formula, case, functional, remark, E_IS relative to neutral site + HF(g) [eV], relative energy of the transition state (zero: separated neutral site and HF gas molecule) [eV]
intact Si–O bond near the interface of monoclinic-phase HfO2(001) on amorphous SiO2, "0.6 Å into the amorphous SiO2 from interface 1, total charge 0, reaction: Si-O + HF → Si-F + H-O", r2SCAN, one path at one site in one model; the bonds that change differ from those named; an end point may not be fully relaxed; not checked against measurements, -0.43, 1.19